Relaxed structures from a DFT study of randomly placed Al atoms on Sc sites in Sc2Al (P63/mmc); 5.9 per 100 lattice sites, or 9% of the Sc sites

They can include metastable forms, forms that only their symmetry keeps from distorting, and reference structures, such as a clean host or a free molecule. Many lattices were held, and may come from another functional. Learned potentials proposed many of the starting structures, and made any amorphous part.

A periodic cell (80 Al and 124 Sc atoms), relaxed in PBEsol with the lattice free:
204
Lattice="9.6152 0.0062 -12.1256 7.213 12.5033 6.0575 9.6151 -8.3414 12.1296" pbc="T T T"
Sc 9.597 0.143 -9.099
Sc 11.983 4.321 -9.056
Sc 12.026 -1.458 -7.843
Al 12 1.371 -7.603
Al 14.315 5.665 -7.569
Sc 9.624 2.857 -7.504
Sc 9.631 -0.076 -6.116
Sc 14.5 -0.03 -6.075
Sc 11.983 4.381 -6.059
Sc 14.349 8.302 -6.085
Al 12.042 -1.353 -4.823
Al 16.807 6.983 -4.84
Al 7.175 -1.409 -4.673
Sc 7.197 1.427 -4.664
Sc 12.059 1.415 -4.621
Al 12.097 6.963 -4.611
Al 14.363 11.08 -4.647
Al 14.547 2.722 -4.518
Al 9.619 2.853 -4.518
Sc 14.512 5.517 -4.357
Sc 14.403 -2.78 -4.344
Sc 16.835 9.728 -4.332
Sc 9.576 5.669 -4.19
Sc 9.584 0.132 -3.081
Sc 14.574 0.121 -3.089
Sc 16.966 -4.118 -3.024
Sc 4.849 0.189 -3.027
Sc 16.879 3.892 -3.039
Sc 12.076 4.07 -3.041
Sc 7.058 4.162 -3.023
Sc 14.397 8.318 -3.03
Sc 16.93 6.919 -1.855
Sc 12.04 -1.494 -1.817
Sc 7.187 -1.388 -1.652
Al 16.774 1.355 -1.651
Sc 12.016 6.933 -1.666
Sc 14.359 11.134 -1.68
Al 12.022 1.325 -1.559
Al 7.247 1.406 -1.6
Sc 9.646 2.838 -1.523
Al 9.579 -2.802 -1.444
Al 14.471 -2.804 -1.418
Sc 16.902 -1.427 -1.429
Sc 14.389 2.815 -1.435
Al 19.263 5.396 -1.36
Al 14.483 5.604 -1.366
Al 16.768 9.712 -1.361
Sc 4.809 2.763 -1.321
Sc 19.268 2.552 -1.245
Al 9.629 5.589 -1.225
Al 12.05 9.676 -1.167
Sc 12.042 -4.256 -0.11
Sc 9.663 -0.051 -0.09
Sc 19.218 8.308 -0.081
Sc 16.64 -4.244 -0.047
Sc 4.768 -0.12 0
Sc 14.432 -0.049 -0.045
Sc 12.034 4.232 0.04
Sc 16.858 4.186 0.006
Sc 7.274 4.284 0.031
Sc 14.456 8.339 -0.004
Sc 11.948 12.432 0.012
Al 19.111 -0.162 0.073
Sc 9.647 8.339 0.107
Al 21.442 1.286 1.051
Al 16.862 1.371 1.147
Al 21.613 6.962 1.095
Al 16.827 6.956 1.18
Sc 19.124 -2.808 1.319
Al 2.395 -1.36 1.305
Al 12.04 -1.423 1.273
Al 12.128 6.951 1.284
Al 14.32 -5.578 1.408
Al 7.207 -1.409 1.391
Sc 7.204 1.408 1.356
Sc 4.809 5.718 1.419
Al 7.245 6.953 1.366
Sc 16.781 -6.959 1.519
Sc 9.66 -2.777 1.536
Al 16.82 -1.282 1.549
Sc 2.426 1.423 1.515
Sc 12.062 1.351 1.484
Al 14.511 2.722 1.541
Al 9.639 2.815 1.48
Al 19.217 -5.572 1.584
Sc 14.424 -2.765 1.587
Al 19.169 2.682 1.646
Al 4.8 2.881 1.602
Al 21.487 -1.396 1.698
Sc 14.496 5.518 1.672
Sc 19.235 5.527 1.651
Sc 16.878 9.724 1.665
Sc 9.671 5.634 1.815
Sc 11.924 9.704 1.862
Sc 21.566 3.683 2.946
Al 19.219 8.308 2.898
Sc 12 -4.374 2.959
Sc 7.404 -4.233 3.013
Sc 16.842 -4.169 3.044
Sc 9.562 0.073 2.986
Sc 14.662 0.148 2.994
Sc 19.306 0.054 3.038
Sc 4.868 0.179 3.024
Sc 16.843 3.802 3.008
Sc 12.099 4.016 3.03
Sc 7.132 4.071 3.037
Sc 14.439 8.352 3.011
Al 9.514 8.358 3.076
Sc 21.582 6.896 4.044
Sc 16.877 6.905 4.138
Sc 11.939 6.945 4.215
Sc 12.049 -1.395 4.272
Sc 7.153 6.993 4.28
Sc 9.635 11.055 4.33
Sc 7.204 -1.43 4.382
Al 16.85 -6.935 4.514
Al 9.639 -2.755 4.536
Al 19.328 -2.679 4.529
Al 7.2 1.4 4.495
Al 12.027 1.364 4.519
Sc 9.637 2.808 4.471
Sc 24.032 2.758 4.5
Sc 14.463 -5.528 4.646
Al 14.462 -2.743 4.602
Sc 16.9 -1.373 4.562
Al 21.608 -1.356 4.601
Sc 4.74 2.853 4.609
Al 19.229 5.473 4.609
Al 24.015 5.554 4.591
Sc 9.618 -5.52 4.746
Sc 19.222 2.701 4.688
Sc 14.409 2.789 4.673
Al 14.414 5.584 4.657
Al 4.823 -2.785 4.799
Al 21.615 1.292 4.813
Al 16.815 1.373 4.831
Al 9.55 5.563 4.782
Al 7.192 9.736 4.791
Al 12.062 9.673 4.851
Sc 9.6 0 6.046
Sc 14.472 8.301 6.028
Sc 7.148 -4.137 6.063
Sc 12.104 -4.056 6.096
Sc 14.447 -0.109 6.128
Sc 7.243 4.163 6.088
Sc 11.96 4.216 6.065
Sc 16.869 4.212 6.102
Sc 21.564 4.2 6.078
Sc 9.608 8.352 6.053
Sc 7.223 12.43 6.066
Sc 16.825 -4.007 6.153
Sc 19.306 -0.086 6.167
Al 12.048 6.953 7.239
Al 7.265 1.364 7.387
Al 19.21 5.625 7.418
Al 16.879 6.92 7.445
Sc 9.642 -2.755 7.535
Sc 12.041 1.374 7.501
Sc 12.034 -6.9 7.63
Al 14.415 -5.436 7.649
Al 14.403 -2.775 7.566
Al 12.101 -1.416 7.609
Al 16.676 -1.44 7.629
Al 7.23 -1.312 7.564
Al 9.574 2.726 7.609
Al 14.517 2.707 7.585
Al 19.212 3.004 7.61
Al 9.591 -5.557 7.68
Sc 14.405 5.512 7.681
Sc 9.598 5.599 7.802
Sc 11.99 9.694 7.897
Sc 16.972 1.342 7.957
Sc 21.497 1.434 8.003
Al 9.571 8.365 9.029
Sc 12.104 -4.086 9.109
Sc 14.358 -0.122 9.131
Sc 9.582 0.033 9.096
Sc 11.974 4.006 9.135
Sc 16.982 4.396 9.073
Sc 21.474 4.405 9.059
Al 19.241 -0.033 9.277
Sc 11.93 6.974 10.198
Al 9.72 -2.8 10.506
Al 12.163 1.484 10.46
Sc 19.244 2.709 10.542
Sc 14.588 2.802 10.509
Al 12.006 -6.965 10.637
Al 14.398 -2.792 10.57
Sc 16.836 -1.331 10.6
Sc 9.609 -5.546 10.728
Al 14.378 5.605 10.703
Al 19.238 5.566 10.652
Al 16.873 1.374 10.948
Sc 12.029 -1.227 10.951
Sc 12.028 -4.134 12.137
Al 14.527 0.129 12.132
Sc 12.024 4.175 12.095
Sc 16.845 4.174 12.175
Al 19.161 2.817 13.527
Al 14.28 2.691 13.553
Sc 14.331 5.508 13.749
Sc 16.733 1.35 13.907
Sc 14.022 0.064 15.08
Sc 16.817 4.291 15.18

A periodic cell (80 Al and 124 Sc atoms), relaxed in PBEsol with the lattice free:
204
Lattice="-7.1908 4.1796 12.1684 -7.1803 12.4897 -6.0613 -12.0091 -12.533 -6.1006" pbc="T T T"
Sc -19.181 -0.075 -9.103
Sc -16.823 -4.263 -9.037
Al -11.898 7.051 -7.921
Al -16.8 1.35 -7.692
Al -12.014 1.404 -7.67
Sc -19.213 2.747 -7.663
Al -14.271 5.618 -7.704
Al -14.356 -2.797 -7.639
Sc -14.399 2.834 -7.594
Sc -16.784 -1.45 -7.521
Al -21.587 1.287 -7.518
Sc -14.526 -5.598 -7.308
Sc -11.975 4.414 -6.173
Sc -14.588 -8.571 -6.149
Al -16.825 -4.083 -6.06
Sc -14.466 0.069 -6.063
Sc -16.848 4.004 -6.08
Sc -9.672 8.386 -6.111
Sc -11.949 -4.094 -6.047
Sc -19.179 0.038 -6.048
Sc -11.967 -7.038 -4.866
Sc -19.231 -2.861 -4.724
Sc -14.431 -2.804 -4.671
Sc -11.997 1.451 -4.7
Al -19.219 2.863 -4.661
Sc -14.439 5.514 -4.688
Al -16.82 -1.454 -4.583
Sc -7.184 1.337 -4.603
Al -14.483 2.729 -4.552
Al -9.569 2.765 -4.553
Sc -9.539 5.527 -4.59
Al -12.037 -9.808 -4.524
Sc -9.563 -2.728 -4.519
Al -12.013 -1.365 -4.519
Sc -21.536 1.327 -4.476
Al -16.785 6.936 -4.505
Al -11.955 6.935 -4.507
Sc -7.187 9.661 -4.459
Al -14.293 -5.577 -4.351
Al -9.666 -5.484 -4.443
Sc -16.958 1.29 -4.408
Al -7.187 6.924 -4.432
Sc -11.989 9.744 -4.411
Al -9.572 11.055 -4.371
Sc -9.62 -8.363 -3.138
Sc -14.42 -8.313 -3.089
Sc -7.218 -4.255 -3.065
Sc -16.787 -4.217 -3.07
Sc -12.001 -4.176 -3.05
Al -19.281 -0.172 -3.036
Sc -9.63 0.035 -3.045
Sc -14.368 0.084 -3.025
Sc -7.124 4.138 -3.002
Sc -21.552 4.189 -3.028
Sc -16.755 4.184 -3.038
Sc -12.053 4.225 -3.007
Sc -14.26 8.175 -2.966
Sc -9.653 8.24 -2.921
Al -19.095 2.734 -1.885
Al -16.791 -6.98 -1.685
Al -11.994 -6.954 -1.72
Al -19.2 -2.879 -1.687
Al -4.782 2.641 -1.668
Al -14.429 -2.763 -1.618
Sc -7.188 -1.408 -1.554
Sc -16.873 -1.33 -1.62
Al -12.084 1.461 -1.553
Al -14.392 2.843 -1.58
Al -4.813 5.326 -1.577
Al -19.173 5.447 -1.573
Al -9.658 5.552 -1.611
Al -7.191 9.738 -1.565
Al -9.601 -2.794 -1.512
Sc -12.012 -1.342 -1.485
Al -2.432 1.334 -1.529
Al -21.493 1.433 -1.5
Al -7.116 1.384 -1.528
Al -16.711 1.476 -1.456
Sc -9.592 2.768 -1.541
Al -14.387 5.505 -1.511
Sc -16.792 6.922 -1.483
Al -11.995 9.516 -1.453
Sc -14.401 -5.571 -1.368
Sc -9.558 -5.606 -1.431
Al -4.758 -2.754 -1.375
Sc -21.528 -1.372 -1.446
Sc -23.985 2.754 -1.425
Al -12.026 6.811 -1.318
Sc -7.166 6.93 -1.181
Sc -9.625 11.004 -1.249
Sc -6.976 -4.235 -0.063
Sc -14.442 0.148 -0.057
Sc -19.132 0.244 -0.08
Sc -21.326 3.968 -0.068
Sc -16.83 4.051 -0.051
Sc -14.383 -8.456 0.005
Sc -16.799 -4.078 -0.021
Sc -11.947 -4.084 -0.025
Sc -0.265 -0.147 -0.039
Sc -9.569 0.017 0.013
Sc -4.685 0.007 -0.042
Sc -7.046 3.964 -0.024
Sc -12.075 4.093 -0.028
Sc -14.388 8.271 0.024
Al -9.646 8.286 0.015
Sc -19.098 8.392 0.022
Sc -12.049 12.563 0.115
Sc -23.979 5.519 1.248
Sc -16.843 -6.97 1.336
Sc -12.02 -6.865 1.331
Sc -19.234 -2.73 1.338
Sc -9.553 5.597 1.288
Sc -14.388 -2.746 1.405
Sc -4.756 5.692 1.351
Sc -9.523 -2.803 1.532
Al -11.95 -1.417 1.532
Al -7.18 -1.403 1.494
Sc -11.984 1.353 1.534
Al -14.381 2.774 1.496
Al -9.567 2.779 1.515
Sc -19.148 5.579 1.503
Sc -11.89 9.675 1.507
Al -14.282 11.069 1.537
Al -16.815 -1.399 1.575
Sc -21.615 1.343 1.58
Sc -7.152 1.33 1.556
Al -24.001 2.742 1.607
Al -19.188 2.771 1.625
Al -4.793 2.825 1.593
Sc -14.449 5.533 1.626
Al -21.559 6.885 1.633
Al -12.019 6.885 1.576
Al -16.786 7.028 1.573
Sc -16.768 9.845 1.559
Al -19.167 -5.492 1.66
Al -14.458 -5.533 1.654
Al -21.626 -1.412 1.702
Sc -16.777 1.372 1.699
Sc -2.413 1.367 1.689
Al -9.562 11.123 1.696
Al -7.175 6.894 1.818
Sc -16.807 -4.155 3.031
Sc -12.029 -4.196 3.025
Sc -7.216 4.136 3.046
Sc -21.593 4.17 3.029
Sc -11.895 4.156 3.035
Sc -14.334 8.316 3.029
Sc -9.573 8.256 3.012
Sc -19.23 8.387 3.014
Sc -14.4 -0.054 3.055
Sc -19.208 -0.037 3.08
Sc -9.576 0.05 3.08
Sc -4.757 -0.025 3.106
Sc -16.829 4.193 3.065
Al -16.627 12.402 3.13
Sc -11.961 12.5 3.09
Al -16.815 -6.985 4.336
Al -19.291 -2.774 4.352
Al -14.341 -2.78 4.375
Al -9.572 2.752 4.416
Sc -11.958 -1.354 4.53
Sc -14.359 2.774 4.529
Al -9.573 5.439 4.47
Al -11.945 9.717 4.525
Al -9.568 -2.769 4.566
Sc -7.151 -1.412 4.56
Al -16.782 1.361 4.632
Al -11.889 1.432 4.624
Al -7.256 1.396 4.609
Sc -4.8 2.778 4.635
Al -14.386 5.556 4.579
Sc -11.956 6.902 4.584
Sc -16.802 6.985 4.602
Al -16.846 9.789 4.562
Sc -14.392 11.123 4.568
Sc -19.212 -5.579 4.686
Sc -14.422 -5.577 4.744
Sc -16.805 -1.479 4.73
Sc -19.187 2.805 4.658
Al -14.462 13.928 4.673
Sc -7.196 6.882 4.755
Al -16.864 -4.277 6.004
Sc -14.296 0.077 6.116
Sc -9.575 0.138 6.09
Sc -7.308 3.988 6.051
Sc -16.747 4.144 6.102
Sc -11.893 4.056 6.063
Sc -14.366 8.328 6.098
Sc -9.646 8.366 6.073
Sc -12.005 12.505 6.139
Sc -14.592 -2.87 7.28
Al -12.148 -1.487 7.519
Al -9.598 2.863 7.493
Sc -9.53 5.649 7.489
Sc -11.991 9.74 7.514
Al -14.28 2.734 7.578
Al -11.992 6.944 7.598
Al -4.798 2.772 7.675
Sc -7.254 1.358 7.803
Sc -11.838 1.264 7.899
Sc -11.95 4.198 9.119
Sc -7.247 4.219 9.145
Sc -9.642 8.309 9.172
Al -9.64 2.737 10.319

A periodic cell (80 Al and 124 Sc atoms), relaxed in PBEsol with the lattice free:
204
Lattice="-9.6333 0.0167 12.1584 -7.238 12.4684 -6.0724 -14.4344 -8.2911 -6.0783" pbc="T T T"
Sc -19.204 5.496 -10.472
Sc -19.518 -0.113 -9.07
Sc -21.739 4.191 -9.129
Sc -16.58 4.212 -9.108
Sc -19.202 2.77 -7.764
Sc -16.884 -1.309 -7.647
Al -21.648 1.35 -7.57
Sc -16.869 6.919 -7.576
Al -16.732 1.481 -7.5
Al -14.416 2.806 -7.499
Al -14.414 5.524 -7.459
Al -19.273 5.549 -7.435
Al -12.11 9.758 -7.365
Sc -16.89 -4.06 -6.08
Sc -19.264 0.039 -6.072
Sc -14.428 0.11 -6.096
Sc -21.615 4.126 -6.072
Sc -16.799 4.154 -6.066
Sc -12.085 4.151 -6.11
Sc -14.442 8.308 -6.064
Sc -9.636 8.304 -6.092
Al -9.64 2.841 -4.852
Sc -24.123 5.574 -4.756
Al -12.02 6.892 -4.808
Al -16.912 6.917 -4.665
Al -7.232 6.929 -4.704
Sc -16.807 -6.885 -4.638
Sc -14.427 -2.737 -4.61
Al -16.844 -1.358 -4.583
Al -12.012 -1.411 -4.571
Al -24.119 2.771 -4.576
Al -19.263 2.788 -4.642
Al -14.42 2.796 -4.565
Sc -7.26 9.729 -4.613
Al -9.685 11.09 -4.608
Al -14.382 -5.527 -4.521
Sc -21.684 1.397 -4.549
Sc -9.671 5.541 -4.454
Sc -19.277 -2.751 -4.45
Al -21.676 -1.349 -4.427
Sc -16.87 1.404 -4.444
Sc -11.946 1.363 -4.402
Sc -19.294 5.547 -4.366
Sc -14.454 5.648 -4.36
Sc -12.09 9.644 -4.378
Sc -9.569 -2.754 -4.326
Sc -14.447 0.037 -3.056
Sc -26.422 4.147 -3.063
Sc -12.137 4.103 -3.053
Al -14.435 8.288 -3.062
Sc -12.09 -4.181 -2.995
Sc -16.783 -4.14 -3.046
Sc -24.2 0.03 -2.997
Sc -19.3 0.041 -2.999
Al -9.696 -0.032 -3.023
Sc -21.867 4.089 -3.021
Sc -16.788 4.102 -2.999
Sc -7.164 4.46 -2.98
Sc -9.377 8.268 -2.988
Sc -12.016 6.973 -1.867
Sc -7.282 -1.382 -1.823
Sc -9.566 2.763 -1.812
Sc -16.821 7.005 -1.755
Al -16.906 -6.871 -1.613
Sc -19.393 -5.408 -1.615
Al -19.185 -2.648 -1.557
Sc -16.798 -1.309 -1.566
Sc -11.99 -1.341 -1.591
Al -24.095 2.671 -1.57
Sc -19.339 2.843 -1.615
Sc -4.809 2.853 -1.569
Al -24.117 5.387 -1.591
Sc -21.72 6.894 -1.592
Sc -14.455 -5.551 -1.48
Al -14.415 -2.754 -1.499
Al -21.745 1.329 -1.513
Al -26.477 1.414 -1.504
Sc -14.448 2.733 -1.51
Al -14.422 5.514 -1.451
Al -12.014 9.727 -1.46
Sc -9.627 11.076 -1.546
Sc -21.771 -1.62 -1.355
Al -12.013 1.441 -1.442
Al -16.911 1.451 -1.423
Al -9.557 5.59 -1.449
Al -4.918 5.633 -1.448
Al -9.633 -2.803 -1.284
Al -7.157 1.407 -1.271
Al -19.245 5.61 -1.319
Al -16.949 9.757 -1.324
Al -7.247 6.957 -1.184
Sc -16.836 -4.073 -0.039
Sc -14.44 0.005 0.027
Sc -9.598 0.008 -0.02
Sc -4.847 0.011 -0.004
Sc -24.158 0.092 -0.011
Sc -19.276 0.059 -0.009
Sc -26.466 4.073 -0.02
Sc -21.764 4.152 -0.005
Sc -16.834 4.249 0.037
Sc -11.999 4.247 -0.021
Sc -7.247 4.186 -0.012
Sc -9.694 8.25 -0.007
Sc -14.446 8.265 -0.05
Al -21.654 -4.429 0.097
Sc -12.036 -4.12 0.052
Sc -19.272 8.315 0.064
Al -7.202 -1.285 1.224
Al -24.154 5.539 1.25
Al -9.666 2.722 1.262
Al -14.51 11.103 1.345
Sc -23.918 -2.822 1.439
Sc -19.391 -2.834 1.384
Al -28.941 2.794 1.357
Al -4.768 2.768 1.442
Al -19.234 2.891 1.374
Al -14.4 5.547 1.364
Al -16.701 6.872 1.388
Al -12.081 6.892 1.399
Sc -12.111 9.688 1.444
Al -19.395 -5.638 1.464
Al -14.461 -5.512 1.505
Al -26.383 -1.382 1.481
Al -16.922 -1.382 1.461
Al -12.005 -1.369 1.499
Sc -12.057 1.44 1.535
Sc -21.624 1.484 1.544
Al -24.124 2.823 1.473
Al -14.442 2.874 1.506
Al -21.84 6.824 1.451
Sc -14.475 -2.725 1.614
Al -21.669 -1.262 1.614
Sc -16.863 1.429 1.648
Sc -9.541 -2.778 1.745
Sc -26.607 1.396 1.714
Sc -7.226 1.498 1.736
Sc -9.587 5.464 1.67
Sc -16.886 9.659 1.699
Al -21.629 -7.054 1.822
Sc -19.275 5.687 1.869
Sc -21.655 -4.244 3.026
Sc -16.961 -4.205 3.009
Sc -19.303 -0.08 3.035
Sc -4.724 0.071 3.021
Sc -21.976 4.202 3.02
Sc -16.6 4.262 2.99
Sc -12.184 4.348 3.023
Al -7.128 4.267 2.985
Sc -24.114 8.001 3
Sc -14.349 8.15 2.98
Sc -12.115 -4.06 3.1
Sc -14.39 0.071 3.076
Sc -9.728 0.095 3.058
Sc -24.043 0.169 3.067
Al -19.238 8.462 3.078
Sc -7.244 -1.5 4.2
Sc -19.271 2.813 4.312
Sc -9.457 3.022 4.341
Sc -21.566 7 4.409
Sc -16.945 7.004 4.37
Sc -14.471 11.054 4.386
Al -24.082 -2.686 4.511
Sc -16.835 -1.377 4.451
Al -11.932 1.503 4.546
Sc -19.235 -5.564 4.576
Al -19.256 -2.76 4.614
Sc -21.667 -1.349 4.584
Sc -12.068 -1.3 4.598
Al -21.72 1.47 4.617
Sc -14.417 2.782 4.64
Al -14.439 5.614 4.599
Al -9.932 5.746 4.572
Al -16.87 9.747 4.634
Al -21.666 -6.924 4.667
Sc -24.065 -5.464 4.658
Al -14.428 -2.776 4.722
Al -7.255 1.289 4.705
Al -16.867 1.411 4.737
Al -12.16 7.061 4.654
Al -19.256 5.514 4.811
Sc -12.052 4.302 6.006
Sc -14.463 8.32 6.031
Sc -21.585 -4.174 6.125
Sc -16.847 -4.148 6.115
Sc -19.229 0.017 6.114
Sc -9.551 0.005 6.091
Sc -4.952 -0.034 6.055
Sc -16.84 4.223 6.078
Sc -16.826 12.469 6.052
Sc -14.506 -0.013 6.157
Al -16.781 -1.382 7.429
Sc -12.011 1.485 7.52
Al -9.464 2.669 7.515
Al -19.193 -5.564 7.593
Al -12.051 -1.309 7.585
Al -14.484 2.779 7.599
Sc -14.388 5.553 7.658
Sc -14.423 -2.851 7.888
Sc -16.952 1.421 7.908
Sc -14.35 0.104 9.13
Sc -9.633 0.14 9.074
Sc -11.907 4.163 9.084
Sc -12.052 -1.387 10.575
Al -12.036 1.426 10.598

A periodic cell (68 Al and 136 Sc atoms), relaxed in PBEsol with the lattice free:
204
Lattice="9.6852 0.0023 -12.2259 7.2647 12.5761 6.1112 9.6836 -8.3843 12.2263" pbc="T T T"
Sc 9.685 0.006 -9.17
Sc 12.106 4.192 -9.17
Sc 12.107 -1.394 -7.647
Al 12.106 1.401 -7.641
Sc 9.686 2.798 -7.636
Al 14.528 5.594 -7.64
Sc 9.688 -0.005 -6.113
Sc 14.527 0 -6.115
Sc 12.11 4.193 -6.113
Sc 14.53 8.386 -6.113
Sc 14.527 -2.794 -4.586
Al 7.262 -1.396 -4.587
Al 12.104 -1.396 -4.589
Sc 7.263 1.398 -4.591
Sc 12.106 1.398 -4.584
Al 9.684 2.796 -4.581
Al 14.526 2.797 -4.587
Sc 9.685 5.59 -4.589
Sc 14.527 5.59 -4.583
Al 12.105 6.988 -4.585
Al 16.948 6.989 -4.587
Sc 16.949 9.783 -4.579
Al 14.527 11.181 -4.588
Sc 16.947 -4.194 -3.056
Sc 4.846 0.002 -3.058
Sc 9.684 0.006 -3.057
Sc 14.53 0.001 -3.058
Sc 7.267 4.19 -3.057
Sc 12.105 4.194 -3.057
Sc 16.953 4.193 -3.058
Sc 14.527 8.384 -3.057
Sc 14.527 -5.587 -1.52
Al 9.684 -2.791 -1.521
Al 14.527 -2.791 -1.528
Sc 7.264 -1.395 -1.53
Sc 12.106 -1.395 -1.534
Sc 16.949 -1.394 -1.529
Al 7.264 1.4 -1.531
Al 12.106 1.401 -1.527
Al 16.948 1.401 -1.529
Sc 4.843 2.796 -1.527
Sc 9.685 2.797 -1.522
Sc 14.528 2.798 -1.532
Sc 19.37 2.798 -1.526
Al 9.685 5.593 -1.532
Al 14.527 5.593 -1.527
Al 19.37 5.594 -1.533
Sc 12.107 6.99 -1.526
Sc 16.949 6.99 -1.531
Al 12.107 9.785 -1.528
Al 16.949 9.785 -1.523
Sc 14.529 11.182 -1.532
Sc 12.102 -4.188 0
Sc 16.95 -4.189 0
Sc 4.842 -0.003 -0.002
Sc 9.688 -0.005 0
Sc 14.527 0 -0.002
Sc 19.372 0 -0.001
Sc 7.262 4.193 -0.001
Sc 12.111 4.191 -0.001
Sc 16.947 4.193 -0.002
Sc 9.685 8.387 -0.002
Sc 14.531 8.386 0
Sc 19.367 8.389 -0.001
Sc 12.107 12.573 -0.003
Sc 16.947 -6.986 1.523
Al 14.525 -5.588 1.533
Al 19.367 -5.587 1.53
Sc 9.684 -2.795 1.537
Sc 14.526 -2.795 1.528
Sc 19.369 -2.794 1.529
Al 2.419 -1.397 1.523
Al 7.262 -1.397 1.526
Al 12.104 -1.396 1.524
Al 16.947 -1.396 1.527
Sc 2.421 1.396 1.528
Sc 7.263 1.397 1.524
Sc 12.106 1.398 1.529
Sc 16.948 1.398 1.527
Sc 21.79 1.399 1.53
Al 4.841 2.795 1.528
Al 9.684 2.796 1.532
Al 14.526 2.796 1.525
Al 19.368 2.797 1.528
Sc 4.842 5.588 1.53
Sc 9.685 5.589 1.521
Sc 14.527 5.59 1.529
Sc 19.37 5.59 1.522
Al 7.262 6.987 1.526
Al 12.105 6.988 1.53
Al 16.948 6.989 1.525
Al 21.79 6.989 1.532
Sc 12.106 9.782 1.528
Sc 16.949 9.782 1.536
Al 9.684 11.18 1.522
Sc 12.11 -4.195 3.057
Sc 16.949 -4.194 3.056
Sc 4.845 0 3.055
Sc 9.684 0.005 3.056
Sc 14.529 0 3.055
Sc 19.37 0.001 3.056
Sc 7.268 4.19 3.055
Sc 12.104 4.194 3.056
Sc 16.952 4.192 3.054
Sc 21.792 4.197 3.055
Sc 9.689 8.379 3.055
Sc 14.525 8.383 3.056
Sc 19.376 8.381 3.055
Al 16.947 -6.983 4.581
Sc 9.684 -5.588 4.584
Sc 14.527 -5.587 4.59
Al 4.842 -2.793 4.585
Al 9.684 -2.793 4.591
Al 14.526 -2.792 4.585
Al 19.369 -2.791 4.584
Sc 7.264 -1.396 4.583
Sc 12.106 -1.395 4.58
Sc 16.948 -1.395 4.584
Sc 21.791 -1.395 4.584
Al 7.263 1.4 4.583
Al 12.106 1.4 4.586
Al 16.948 1.4 4.585
Al 21.79 1.401 4.586
Sc 4.843 2.796 4.583
Sc 9.685 2.796 4.591
Sc 14.528 2.797 4.581
Sc 19.37 2.797 4.583
Sc 24.212 2.798 4.582
Al 9.685 5.592 4.58
Al 14.527 5.592 4.584
Al 19.369 5.593 4.581
Al 24.212 5.593 4.58
Sc 7.264 6.988 4.583
Sc 12.107 6.989 4.591
Sc 16.949 6.989 4.581
Al 7.264 9.784 4.588
Al 12.107 9.784 4.584
Sc 9.686 11.18 4.577
Sc 7.267 -4.191 6.113
Sc 12.104 -4.191 6.113
Sc 16.948 -4.19 6.113
Sc 9.687 -0.004 6.113
Sc 14.527 0 6.112
Sc 19.37 0.001 6.112
Sc 7.261 4.191 6.112
Sc 12.11 4.189 6.112
Sc 16.949 4.191 6.111
Sc 21.792 4.188 6.111
Sc 9.683 8.388 6.111
Sc 14.532 8.386 6.112
Sc 7.267 12.571 6.11
Sc 12.105 -6.987 7.641
Al 9.682 -5.589 7.641
Al 14.525 -5.589 7.643
Sc 9.684 -2.796 7.647
Sc 14.526 -2.795 7.642
Al 7.262 -1.397 7.639
Al 12.104 -1.397 7.637
Al 16.946 -1.396 7.64
Sc 7.263 1.397 7.639
Sc 12.105 1.397 7.643
Sc 16.948 1.397 7.643
Sc 21.79 1.398 7.643
Al 9.683 2.795 7.643
Al 14.526 2.795 7.638
Al 19.368 2.796 7.638
Sc 9.684 5.588 7.634
Sc 14.527 5.589 7.639
Sc 19.369 5.589 7.637
Al 12.105 6.987 7.645
Al 16.947 6.988 7.638
Sc 12.106 9.781 7.64
Sc 12.108 -4.195 9.169
Sc 9.685 0.002 9.169
Sc 14.529 -0.001 9.168
Sc 19.371 -0.003 9.168
Sc 12.105 4.195 9.168
Sc 16.95 4.193 9.167
Sc 21.793 4.196 9.167
Sc 9.69 8.379 9.168
Sc 14.525 8.381 9.169
Al 12.105 -6.985 10.698
Sc 9.684 -5.588 10.699
Al 9.684 -2.793 10.7
Al 14.526 -2.792 10.699
Sc 12.106 -1.396 10.694
Sc 16.948 -1.396 10.697
Al 12.106 1.4 10.699
Al 16.948 1.4 10.7
Sc 14.527 2.796 10.694
Sc 19.37 2.797 10.693
Al 14.527 5.592 10.695
Al 19.37 5.592 10.696
Sc 12.107 6.988 10.705
Sc 12.107 -4.192 12.226
Sc 14.528 -0.001 12.225
Sc 12.108 4.187 12.224
Sc 16.951 4.189 12.223
Sc 14.527 5.588 13.748
Al 12.104 -1.398 13.752
Sc 16.948 1.397 13.758
Al 14.525 2.795 13.751
Sc 14.527 -0.002 15.282
Sc 16.948 4.194 15.28
